DFT results

| compound | space group | system | method | remark | result |
|---|---|---|---|---|---|
| PbGeO₄ | Pnc2, #30 | - | r²SCAN | - | conduction-band effective mass 0.14 mₑ |
| In₈Te₃Se₄S | Pm, #6 | neutral O in an interstitial position (Oᵢ), relative to the pure elements, supercell of 32 atoms | MACE-MPA-0+D3(BJ) (machine-learned potential) | - | ΔE_f -2.02 eV |
| ZrTaC₂ | P4/nmm, #129 | (100) slab, t_film = 4.8 Å | GGA-PBEsol | - | density of states within about 0.2 eV of the Fermi energy 0.474 states/eV per atom |
| Hf₂FeIn | P4/mmm, #123 | (110) slab, t_film = 6.4 Å | HSE | doubtful: it includes the strain energy of another functional's geometry | E_surf 1.70 J m⁻² |